{"formula": "PbTeS₁₁", "sg": "P1, triclinic", "xc": "GGA-PBE", "average volume per atom [A^3/atom]": 35.7}